When Bi replacing Y (Bi_Y) in AlB2-type yttrium diboride (on 1 of 8 sublattice sites) is calculated with r2SCAN meta-GGA, the substitution energy is 4.19 eV.

When Ti9Fe2Au16 (space group C2/m) (far pair) is calculated with DFT (PBEsol), the D(E) averaged from about 0.4 eV below to about 0.4 eV above EF is 0.469 states/eV per atom and the defect–defect interaction energy (negative if attractive) is 0.420 eV.

We ran DFT (PBEsol) on the CaRhBi (010) surface (space group Pnma) (thickness t = 7.0 Å) and found that its surface energy per unit area is 1.00 J m⁻².

When the Tl4InBr5 (100) surface (space group I4/m) (thickness t = 20.7 Å) is calculated with r2SCAN+rVV10, the ionisation energy is 5.40 eV.

When Ir4Sb4SeS3 (space group R3) is calculated with DFT (PBEsol), the CBM effective mass is 0.69 mₑ.

We ran MS0 on ScInGaAlO6 (space group R3) and found that its CBM effective mass is 0.34 mₑ.

When the VGeSb (100) surface (space group P4/nmm) (thickness t = 7.2 Å) is calculated with HSE06 hybrid DFT, the work function φ is 4.20 eV.

We ran OFR2 on SrCaMgP2 (space group Cmc21) and found that its CBM effective mass is 0.36 mₑ.

We ran r2SCAN meta-GGA on the (100) surface of In3Sn (space group I4/mmm) (7.0 Å film) (remark: doubtful) and found that its D(E) averaged from about 0.2 eV below to about 0.2 eV above EF is 0.562 states/eV per atom.

We ran r2SCAN+D3(BJ) on a neutral Nb vacancy (V_Nb) in strontium pyroniobate (space group C2/m) (pure-element reservoirs, 33-atom supercell) (remark: doubtful: the cell isn't fully relaxed) and found that its E_form is 14.24 eV.

We ran optB88-vdW on Tl substituting for Ga in Mg6ZnGa (space group I4/mmm) (1 in 5) (remark: doubtful: it includes the strain energy of another functional's geometry) and found that its substitution energy is 0.43 eV.

We ran r2SCAN meta-GGA on the Ca2MgO3 (001) surface (space group Immm) (thickness t = 4.9 Å) and found that its ionisation energy is 3.16 eV.

We ran vdW-DF3-opt2 on Cd substituting for Sn (next to 4 In, 6 Mg and 2 Sn) in Mg3In2Sn3 (space group P-1) (1 in 12) and found that its D(E) averaged from about 0.4 eV below to about 0.4 eV above EF is 0.398 states/eV per atom.

We ran DFT-LDA on the (110) surface of MgY2Sc (space group P4mm) (14.9 Å film) and found that its work function φ is 3.33 eV.

We ran HSE06 hybrid DFT on the (111) surface of UAl3 (space group Pm-3m) (4.9 Å film) (remark: not the ground state; doubtful: it includes the strain energy of another functional's geometry) and found that its surface energy per unit area is 1.55 J m⁻².

We ran r2SCAN meta-GGA on a neutral C interstitial in Ta7WC4 (space group Pm) (24-atom cell) and found that its displacement d_max of the most displaced host atom is 0.124 Å.